Calculated properties

At the MACE-MPA-0 (machine-learned potential) level, Li3Zn [Fm-3m] shows a lowest zone-centre optic mode frequency (negative when imaginary) of 154.6 1/cm. At the rev-vdW-DF2 level, rock-salt BaSe (+0.8% biaxial strain in the (001) plane) shows a lowest zone-centre optic mode frequency (negative when imaginary) of 101.9 1/cm. According to SevenNet-0 (machine-learned potential), ordered Mg0.5Zn0.5Se [P-4m2, No. 115] has a lowest zone-centre optic mode frequency (negative when imaginary) of 77.11 1/cm. At the MACE-MPA-0+D3(BJ) (machine-learned potential) level, ordered In0.5Ga0.5S [P-6m2, No. 187] (+1.5% biaxial strain in the (0001) plane) shows a lowest zone-centre optic mode frequency (negative when imaginary) of 23.04 1/cm. At the PW91 level, AlB2-type ZrB2 [P6/mmm] shows a lowest zone-centre optic mode frequency (negative when imaginary) of 442.8 1/cm. At the PBE+D3(BJ) level, gamma-InSe (+2% uniaxial strain along [0001]) shows a lowest zone-centre optic mode frequency (negative when imaginary) of 37.87 1/cm. At the MACE-MPA-0 (machine-learned potential) level, ScTaPt2Ga2 [Pmc2_1, No. 26] shows a lowest zone-centre optic mode frequency (negative when imaginary) of 59.13 1/cm. According to PET-OMat-S (machine-learned potential), Al2PSb [P-4m2] (-2.4% uniaxial strain along [100]) has a lowest zone-centre optic mode frequency (negative when imaginary) of 94.01 1/cm.